Relaxed structures from a DFT study of interstitial Cu at the Ga core of the perfect 60° dislocation in GaAs (F-43m)

They can include metastable forms and reference structures, such as a clean host or a free molecule. Learned potentials proposed many of the starting structures, and made any amorphous part.

The defect in the perfect supercell (As288CuGa288, charge +1), relaxed in r2SCAN:
577
Lattice="20.8284 -19.6372 0 20.8284 19.6372 0 0 0 16.0337" pbc="T T T"
As 20.831 -17.177 0.003
Ga 23.143 -16.36 0.004
As 16.201 -13.904 0.003
As 23.138 -13.904 0.006
Ga 18.513 -13.085 0.004
Ga 25.447 -13.083 0.014
As 11.575 -10.632 0.002
As 18.514 -10.631 0.003
As 25.456 -10.629 0.003
Ga 13.889 -9.814 0.002
Ga 20.824 -9.81 0.005
Ga 27.767 -9.806 0.002
As 13.889 -7.36 0.002
As 20.828 -7.356 0.004
As 27.772 -7.353 0.003
Ga 9.262 -6.544 0.003
Ga 16.202 -6.541 0.003
Ga 23.139 -6.534 0.005
Ga 30.083 -6.526 0.014
As 9.261 -4.088 0.003
As 16.203 -4.086 0.003
As 23.143 -4.081 0.004
As 30.088 -4.076 0.006
As 37.034 -4.082 0.003
Ga 4.634 -3.27 0.003
Ga 11.576 -3.274 0.003
Ga 18.516 -3.267 0.003
Ga 25.456 -3.26 0.005
Ga 32.404 -3.262 0.004
As 4.632 -0.815 0.003
As 11.578 -0.819 0.005
As 18.518 -0.812 0.003
As 25.459 -0.808 0.004
As 32.404 -0.81 0.003
As 39.347 -0.811 0.003
Ga 0.004 0.006 0.003
Ga 6.945 -0.001 0.004
Ga 13.892 -0.001 0.005
Ga 20.832 0.007 0.003
Ga 27.773 0.011 0.004
Ga 34.719 0.008 0.003
As 6.944 2.456 0.006
As 13.894 2.455 0.009
As 20.833 2.461 0.003
As 27.775 2.463 0.003
As 34.718 2.461 0.003
Ga 9.254 3.272 0.007
Ga 16.209 3.276 0.004
Ga 23.148 3.28 0.003
Ga 30.09 3.28 0.003
Ga 37.031 3.279 0.003
As 9.258 5.729 0.019
As 16.212 5.732 0.009
As 23.148 5.734 0.003
As 30.09 5.734 0.003
Ga 11.566 6.559 0.031
Ga 18.527 6.552 0.005
Ga 25.463 6.552 0.003
Ga 32.403 6.551 0.002
As 11.579 9.011 0.019
As 18.525 9.007 0.005
As 25.463 9.006 0.003
Ga 13.894 9.834 0.007
Ga 20.84 9.826 0.003
Ga 27.777 9.823 0.002
As 13.893 12.285 0.006
As 20.836 12.28 0.003
As 27.776 12.277 0.003
Ga 16.21 13.103 0.004
Ga 23.15 13.097 0.003
As 23.148 15.552 0.003
Ga 18.521 16.372 0.003
Ga 19.673 -16.358 2.007
As 19.67 -13.904 2.008
As 26.612 -13.905 2.011
Ga 15.044 -13.086 2.007
Ga 21.981 -13.084 2.009
As 15.045 -10.632 2.007
As 21.985 -10.63 2.006
As 28.932 -10.63 1.998
Ga 10.419 -9.814 2.006
Ga 17.357 -9.812 2.007
Ga 24.296 -9.808 2.006
Ga 31.243 -9.803 2.016
As 10.419 -7.36 2.007
As 17.358 -7.358 2.007
As 24.299 -7.355 2.007
As 31.246 -7.351 2.011
Ga 12.732 -6.543 2.007
Ga 19.67 -6.538 2.007
Ga 26.611 -6.534 2.006
Ga 33.562 -6.533 2.009
As 5.79 -4.087 2.007
As 12.733 -4.088 2.007
As 19.673 -4.084 2.007
As 26.616 -4.081 2.006
As 33.562 -4.081 2.007
Ga 8.104 -3.272 2.007
Ga 15.046 -3.27 2.008
Ga 21.986 -3.264 2.007
Ga 28.928 -3.259 2.009
Ga 35.877 -3.263 2.007
As 1.161 -0.813 2.007
As 8.104 -0.816 2.007
As 15.048 -0.814 2.01
As 21.989 -0.81 2.007
As 28.931 -0.807 2.008
As 35.876 -0.81 2.007
Ga 3.474 0.003 2.007
Ga 10.418 -0.001 2.006
Ga 17.362 0.005 2.008
Ga 24.302 0.01 2.007
Ga 31.246 0.009 2.007
Ga 38.19 0.007 2.007
As 3.473 2.459 2.007
As 10.419 2.455 2.004
As 17.363 2.46 2.009
As 24.304 2.463 2.007
As 31.246 2.462 2.007
As 38.188 2.461 2.007
Ga 5.784 3.276 2.009
Ga 12.732 3.276 2.01
Ga 19.678 3.279 2.008
Ga 26.618 3.281 2.007
Ga 33.561 3.28 2.007
As 12.735 5.732 2.019
As 19.678 5.734 2.01
As 26.619 5.735 2.007
As 33.56 5.733 2.007
Ga 8.094 6.553 2.016
Ga 15.05 6.554 2.01
Ga 21.993 6.553 2.008
Ga 28.933 6.552 2.007
As 15.053 9.008 2.004
As 21.993 9.007 2.007
As 28.933 9.006 2.006
Ga 17.368 9.828 2.006
Ga 24.308 9.825 2.007
As 17.364 12.281 2.007
As 24.306 12.279 2.007
Ga 19.68 13.1 2.007
Ga 26.62 13.095 2.007
As 19.677 15.553 2.007
Ga 21.991 16.37 2.007
As 20.83 -17.177 4.011
Ga 23.142 -16.359 4.01
As 16.201 -13.904 4.011
As 23.141 -13.904 4.011
Ga 18.513 -13.085 4.011
Ga 25.451 -13.084 4.01
As 11.575 -10.632 4.011
As 18.515 -10.631 4.011
As 25.456 -10.629 4.009
Ga 13.888 -9.815 4.011
Ga 20.826 -9.81 4.009
Ga 27.765 -9.805 3.991
As 13.889 -7.361 4.011
As 20.828 -7.356 4.011
As 27.772 -7.353 4.009
Ga 9.262 -6.543 4.011
Ga 16.202 -6.541 4.011
Ga 23.14 -6.535 4.009
Ga 30.085 -6.53 4.01
As 9.261 -4.088 4.011
As 16.204 -4.087 4.011
As 23.144 -4.082 4.011
As 30.088 -4.079 4.011
As 37.034 -4.083 4.011
Ga 4.633 -3.27 4.011
Ga 11.576 -3.272 4.01
Ga 18.517 -3.267 4.011
Ga 25.456 -3.262 4.009
Ga 32.404 -3.261 4.01
As 4.632 -0.815 4.011
As 11.576 -0.816 4.009
As 18.519 -0.813 4.011
As 25.46 -0.809 4.011
As 32.404 -0.809 4.011
As 39.347 -0.811 4.011
Ga 0.004 0.006 4.011
Ga 6.945 0.001 4.01
Ga 13.889 0.004 4.012
Ga 20.832 0.007 4.011
Ga 27.773 0.011 4.011
Ga 34.718 0.008 4.011
As 6.945 2.457 4.01
As 13.89 2.461 4.013
As 20.834 2.461 4.011
As 27.775 2.463 4.011
As 34.718 2.462 4.011
Ga 9.258 3.272 4.006
Ga 16.205 3.278 4.011
Ga 23.148 3.28 4.011
Ga 30.09 3.28 4.011
Ga 37.031 3.279 4.011
As 9.262 5.728 4.01
As 16.204 5.734 4.013
As 23.149 5.734 4.011
As 30.09 5.734 4.011
Ga 11.574 6.553 4.02
Ga 18.521 6.553 4.012
Ga 25.463 6.552 4.011
Ga 32.403 6.551 4.011
As 11.581 9.008 4.01
As 18.523 9.007 4.009
As 25.464 9.006 4.01
Ga 13.895 9.83 4.006
Ga 20.838 9.826 4.01
Ga 27.778 9.823 4.011
As 13.893 12.283 4.01
As 20.835 12.28 4.011
As 27.776 12.278 4.011
Ga 16.208 13.102 4.01
Ga 23.15 13.097 4.011
As 23.148 15.552 4.011
Ga 18.521 16.372 4.011
Ga 19.673 -16.358 6.014
As 19.67 -13.904 6.015
As 26.611 -13.908 6.013
Ga 15.045 -13.086 6.015
Ga 21.98 -13.085 6.013
As 15.046 -10.632 6.015
As 21.982 -10.63 6.014
As 28.945 -10.639 5.98
Ga 10.418 -9.815 6.015
Ga 17.358 -9.812 6.015
Ga 24.29 -9.806 6.007
Ga 31.253 -9.799 6.003
As 10.418 -7.36 6.015
As 17.359 -7.358 6.015
As 24.298 -7.354 6.014
As 31.248 -7.349 6.013
Ga 12.732 -6.544 6.014
Ga 19.671 -6.538 6.015
Ga 26.608 -6.528 6.007
Ga 33.565 -6.531 6.011
As 5.79 -4.087 6.015
As 12.734 -4.09 6.013
As 19.674 -4.084 6.015
As 26.615 -4.077 6.014
As 33.562 -4.079 6.014
Ga 8.104 -3.272 6.014
Ga 15.047 -3.27 6.015
Ga 21.986 -3.264 6.015
Ga 28.929 -3.258 6.013
Ga 35.878 -3.263 6.014
As 1.161 -0.813 6.015
As 8.103 -0.816 6.014
As 15.048 -0.815 6.014
As 21.989 -0.811 6.015
As 28.931 -0.806 6.015
As 35.876 -0.81 6.015
Ga 3.474 0.002 6.014
Ga 10.418 -0.003 6.012
Ga 17.362 0.004 6.015
Ga 24.302 0.008 6.015
Ga 31.246 0.01 6.015
Ga 38.19 0.007 6.015
As 3.471 2.458 6.014
As 10.42 2.455 6.007
As 17.364 2.459 6.013
As 24.304 2.462 6.015
As 31.247 2.462 6.015
As 38.188 2.461 6.015
Ga 5.783 3.273 6.011
Ga 12.732 3.278 6.017
Ga 19.679 3.279 6.015
Ga 26.618 3.281 6.016
Ga 33.561 3.28 6.015
As 12.73 5.736 6.027
As 19.679 5.733 6.014
As 26.619 5.734 6.016
As 33.56 5.734 6.015
Ga 8.094 6.542 6.003
Ga 15.048 6.553 6.017
Ga 21.994 6.553 6.015
Ga 28.933 6.551 6.015
As 15.054 9.007 6.007
As 21.995 9.007 6.013
As 28.933 9.005 6.015
Ga 17.369 9.829 6.012
Ga 24.309 9.825 6.014
As 17.365 12.282 6.014
As 24.306 12.279 6.015
Ga 19.68 13.099 6.015
Ga 26.62 13.095 6.015
As 19.677 15.553 6.015
Ga 21.991 16.37 6.015
Ga 27.74 -9.787 7.915
As 20.83 -17.177 8.019
Ga 23.142 -16.361 8.017
As 16.202 -13.904 8.02
As 23.136 -13.905 8.018
Ga 18.515 -13.085 8.02
Ga 25.444 -13.086 8.006
As 11.575 -10.632 8.019
As 18.515 -10.631 8.019
As 25.446 -10.631 8.016
Ga 13.889 -9.814 8.019
Ga 20.826 -9.81 8.018
As 13.889 -7.36 8.019
As 20.829 -7.356 8.019
As 27.771 -7.343 8.016
Ga 9.262 -6.544 8.019
Ga 16.202 -6.541 8.019
Ga 23.139 -6.535 8.017
Ga 30.085 -6.523 8.006
As 9.261 -4.089 8.018
As 16.203 -4.086 8.019
As 23.144 -4.082 8.019
As 30.088 -4.074 8.018
As 37.035 -4.081 8.019
Ga 4.633 -3.271 8.019
Ga 11.577 -3.277 8.017
Ga 18.517 -3.267 8.019
Ga 25.456 -3.262 8.018
Ga 32.405 -3.26 8.017
As 4.631 -0.815 8.018
As 11.579 -0.822 8.012
As 18.518 -0.812 8.019
As 25.46 -0.809 8.02
As 32.404 -0.808 8.019
As 39.347 -0.811 8.019
Ga 0.004 0.005 8.019
Ga 6.945 -0.004 8.018
Ga 13.893 -0.002 8.018
Ga 20.832 0.007 8.02
Ga 27.774 0.01 8.02
Ga 34.719 0.009 8.019
As 6.942 2.454 8.015
As 13.896 2.455 8.015
As 20.834 2.461 8.019
As 27.775 2.462 8.02
As 34.718 2.462 8.019
Ga 9.254 3.264 8.004
Ga 16.211 3.274 8.017
Ga 23.148 3.28 8.019
Ga 30.09 3.28 8.02
Ga 37.032 3.28 8.019
As 9.257 5.723 8.008
As 16.212 5.729 8.015
As 23.148 5.734 8.019
As 30.09 5.734 8.02
Ga 11.571 6.556 8.03
Ga 18.527 6.552 8.018
Ga 25.463 6.552 8.019
Ga 32.403 6.551 8.02
As 11.584 9.014 8.008
As 18.529 9.006 8.013
As 25.463 9.006 8.019
Ga 13.902 9.837 8.004
Ga 20.843 9.826 8.017
Ga 27.777 9.823 8.019
As 13.894 12.287 8.015
As 20.836 12.28 8.018
As 27.776 12.277 8.019
Ga 16.212 13.104 8.018
Ga 23.151 13.097 8.019
As 23.148 15.551 8.019
Ga 18.522 16.372 8.019
Ga 19.674 -16.358 10.024
As 19.672 -13.903 10.024
As 26.564 -13.917 10.032
Ga 15.045 -13.086 10.024
Ga 21.983 -13.083 10.024
As 15.046 -10.632 10.024
As 21.985 -10.629 10.022
As 28.865 -10.583 9.99
Ga 10.419 -9.815 10.023
Ga 17.358 -9.812 10.024
Ga 24.293 -9.803 10.025
Ga 31.275 -9.721 9.974
As 10.418 -7.36 10.023
As 17.359 -7.358 10.024
As 24.297 -7.353 10.024
As 31.242 -7.302 10.032
Ga 12.732 -6.544 10.023
Ga 19.671 -6.538 10.024
Ga 26.606 -6.532 10.025
Ga 33.576 -6.523 10.019
As 5.79 -4.088 10.023
As 12.733 -4.089 10.023
As 19.674 -4.084 10.024
As 26.616 -4.081 10.023
As 33.564 -4.074 10.024
Ga 8.104 -3.275 10.023
Ga 15.047 -3.271 10.024
Ga 21.986 -3.264 10.024
Ga 28.929 -3.26 10.024
Ga 35.881 -3.26 10.023
As 1.159 -0.814 10.023
As 8.103 -0.818 10.022
As 15.048 -0.815 10.024
As 21.989 -0.811 10.024
As 28.931 -0.808 10.024
As 35.877 -0.808 10.024
Ga 3.472 -0.001 10.023
Ga 10.422 -0.019 10.017
Ga 17.363 0.003 10.024
Ga 24.302 0.009 10.024
Ga 31.246 0.009 10.024
Ga 38.191 0.008 10.023
As 10.436 2.44 9.993
As 3.467 2.455 10.023
As 17.364 2.459 10.023
As 24.304 2.462 10.024
As 31.247 2.462 10.024
As 38.189 2.462 10.024
Ga 5.781 3.26 10.019
Ga 12.749 3.264 10.022
Ga 19.679 3.278 10.024
Ga 26.618 3.28 10.024
Ga 33.561 3.28 10.024
As 12.747 5.723 10.022
As 19.679 5.733 10.024
As 26.619 5.734 10.024
As 33.56 5.733 10.024
Ga 8.028 6.495 9.974
Ga 15.067 6.541 10.022
Ga 21.994 6.553 10.024
Ga 28.933 6.551 10.024
As 15.072 8.997 9.993
As 21.993 9.007 10.023
As 28.933 9.005 10.023
Ga 17.386 9.83 10.017
Ga 24.308 9.824 10.023
As 17.366 12.282 10.022
As 24.305 12.278 10.023
Ga 19.682 13.1 10.023
Ga 26.62 13.094 10.023
As 19.677 15.553 10.023
Ga 21.992 16.369 10.023
Cu 9.706 7.874 11.257
As 20.83 -17.177 12.028
Ga 23.143 -16.36 12.03
As 16.202 -13.904 12.028
As 23.135 -13.905 12.032
Ga 18.515 -13.085 12.028
Ga 25.439 -13.078 12.05
As 11.575 -10.632 12.028
As 18.515 -10.63 12.028
As 25.442 -10.626 12.034
Ga 13.889 -9.814 12.028
Ga 20.827 -9.81 12.028
Ga 27.741 -9.788 12.042
As 13.889 -7.36 12.028
As 20.828 -7.356 12.028
As 27.765 -7.341 12.034
Ga 9.262 -6.544 12.028
Ga 16.202 -6.541 12.028
Ga 23.139 -6.535 12.03
Ga 30.076 -6.521 12.05
As 9.261 -4.089 12.028
As 16.203 -4.086 12.028
As 23.144 -4.082 12.028
As 30.087 -4.073 12.032
As 37.036 -4.079 12.028
Ga 4.633 -3.273 12.028
Ga 11.576 -3.275 12.028
Ga 18.517 -3.267 12.028
Ga 25.457 -3.263 12.028
Ga 32.405 -3.261 12.03
As 4.629 -0.817 12.028
As 11.577 -0.818 12.027
As 18.518 -0.813 12.028
As 25.46 -0.81 12.028
As 32.404 -0.809 12.028
As 39.347 -0.81 12.028
Ga 0.004 0.006 12.028
Ga 6.943 -0.01 12.028
Ga 13.892 -0.003 12.028
Ga 20.832 0.007 12.028
Ga 27.773 0.01 12.028
Ga 34.719 0.009 12.028
As 6.936 2.451 12.028
As 13.896 2.455 12.03
As 20.834 2.461 12.028
As 27.775 2.462 12.028
As 34.718 2.462 12.028
Ga 9.274 3.169 12.003
Ga 16.212 3.274 12.029
Ga 23.148 3.28 12.028
Ga 30.089 3.28 12.028
Ga 37.032 3.28 12.028
As 16.212 5.73 12.03
As 23.148 5.734 12.028
As 30.089 5.734 12.028
Ga 18.528 6.553 12.028
Ga 25.463 6.552 12.028
Ga 32.403 6.551 12.028
As 18.524 9.007 12.028
As 25.463 9.006 12.028
Ga 13.998 9.85 12.003
Ga 20.84 9.826 12.028
Ga 27.777 9.823 12.028
As 13.896 12.293 12.028
As 20.835 12.28 12.028
As 27.776 12.277 12.028
Ga 16.218 13.107 12.028
Ga 23.15 13.096 12.028
As 23.147 15.551 12.028
Ga 18.523 16.373 12.028
As 9.237 5.66 12.069
Ga 11.657 6.495 12.068
As 11.638 9.054 12.069
Ga 19.673 -16.358 14.033
As 19.669 -13.904 14.034
As 26.602 -13.907 14.043
Ga 15.045 -13.085 14.032
Ga 21.979 -13.084 14.037
As 15.046 -10.632 14.032
As 21.98 -10.63 14.034
As 28.935 -10.632 14.023
Ga 10.419 -9.815 14.032
Ga 17.358 -9.812 14.032
Ga 24.288 -9.805 14.041
As 10.418 -7.36 14.032
As 17.359 -7.358 14.032
As 24.297 -7.353 14.035
As 31.245 -7.341 14.043
Ga 12.732 -6.543 14.032
Ga 19.671 -6.538 14.033
Ga 26.606 -6.527 14.041
Ga 33.565 -6.532 14.04
As 5.79 -4.088 14.032
As 12.733 -4.088 14.032
As 19.674 -4.084 14.032
As 26.614 -4.076 14.034
As 33.563 -4.081 14.032
Ga 8.104 -3.274 14.032
Ga 15.047 -3.271 14.032
Ga 21.986 -3.264 14.033
Ga 28.928 -3.257 14.037
Ga 35.879 -3.263 14.033
As 1.161 -0.813 14.032
As 8.103 -0.818 14.033
As 15.048 -0.815 14.034
As 21.989 -0.811 14.032
As 28.931 -0.806 14.034
As 35.876 -0.81 14.032
Ga 3.474 0.002 14.033
Ga 10.419 -0.01 14.034
Ga 17.362 0.003 14.033
Ga 24.302 0.008 14.032
Ga 31.246 0.009 14.033
Ga 38.19 0.007 14.032
As 3.473 2.458 14.032
As 10.423 2.45 14.04
As 17.364 2.459 14.034
As 24.304 2.462 14.032
As 31.247 2.462 14.032
As 38.188 2.461 14.032
Ga 5.785 3.273 14.04
Ga 12.741 3.259 14.037
Ga 19.679 3.279 14.033
Ga 26.618 3.281 14.032
Ga 33.561 3.28 14.032
As 19.679 5.733 14.034
As 26.619 5.734 14.032
As 33.56 5.734 14.032
Ga 15.068 6.551 14.037
Ga 21.994 6.553 14.032
Ga 28.933 6.551 14.032
As 15.058 9.006 14.04
As 21.993 9.007 14.032
As 28.933 9.005 14.032
Ga 17.377 9.83 14.034
Ga 24.308 9.824 14.032
As 17.366 12.283 14.033
As 24.305 12.279 14.032
Ga 19.682 13.1 14.032
Ga 26.62 13.095 14.032
As 19.677 15.554 14.032
Ga 21.992 16.37 14.032
Ga 31.247 -9.788 14.066
As 12.753 5.72 14.083
Ga 8.081 6.544 14.066
